zinc-blende GaN (space group F-43m); RPA@r²SCAN; energy relative to the wurtzite structure 5.91 meV/atom
zinc-blende BeTe; PBEsol+D3(BJ) (remark: doubtful: it includes the strain energy of another functional's geometry); energy relative to the wurtzite structure -6.16 meV/atom
AlN (space group P63/mmc, no. 194); HSE12 (remark: doubtful: it includes the strain energy of another functional's geometry); energy relative to the wurtzite structure 323.2 meV/atom
BeS (space group P42/mnm, no. 136); rVV10; energy relative to the wurtzite structure 53.60 meV/atom
zinc-blende ZnSe; Stillinger-Weber (force field); energy relative to the wurtzite structure 0.000 meV/atom
rock-salt LaN; DFT (r2SCAN); energy relative to the wurtzite structure -15.97 meV/atom